First-principles data

Formula & Space group & Case & Theory & Remark & Surface energy per unit area [J/m²] \\
\hline
Ni2As & Fm-3m & (111) surface, 12.5 Å film & r2SCAN+rVV10 & - & 1.23 \\
Ag8Sn & I4/mmm & (001) surface, 6.1 Å film & r2SCAN & - & 0.93 \\
ordered Hf0.5Ti1.5Pd & P4mm & (110) slab, 4.4 Å film & r2SCAN+rVV10 & - & 2.19 \\
zinc bismuth oxide ZnBi2O6 & P-31m & (10-11) slab, 9.7 Å film & SevenNet-0 (machine-learned potential) & - & 0.51 \\
Al5NAs4 & Cm & (010) slab, 7.7 Å film & WC & doubtful: it includes the strain energy of another functional's geometry & 0.68 \\
Mg6Pt5Ag & P2/m & (001) surface, 6.8 Å film & HSE06 & doubtful: it includes the strain energy of another functional's geometry & 1.25 \\
intermetallic WPt5 & R32 & (10-10) slab, 4.2 Å film & PBEsol & - & 2.41 \\
Hg2SeTe & Pmn21 & (100) surface, 4.5 Å film & PBEsol & - & 0.14 \\
iron aluminum silicide Fe3Al2Si & P6_3/mmc & (10-10) slab, 4.1 Å film & MACE-MPA-0 (machine-learned potential) & - & 1.82 \\
BaZrIr & P4/nmm & (100) surface, 7.0 Å film & PBEsol & - & 1.16 \\
Mn4AlC2As & P-6m2 & (11-20) slab, 7.3 Å film & MACE-MPA-0 (machine-learned potential) & - & 1.70 \\
calcium magnesium oxide Ca2MgO3 & Immm & (001) slab, 4.9 Å film & rMS-RPBEl & doubtful: it includes the strain energy of another functional's geometry & 1.42 \\
nickel indium carbide Ni6In2C & Fm-3m & (111) slab, 4.3 Å film & r2SCAN & - & 1.48 \\
BaCdOS & P6_3mc & (11-20) slab, 6.3 Å film & PBEsol & - & 0.58 \\
GaAl4AsSb4 & Imm2 & (100) slab, 8.6 Å film & vdW-DF3-opt1 & doubtful: it includes the strain energy of another functional's geometry & 0.69 \\
calcium ruthenium iridium silicide CaRuIrSi2 & I-4m2 & (100) slab, 6.2 Å film & r2SCAN+SOC & - & 2.07 \\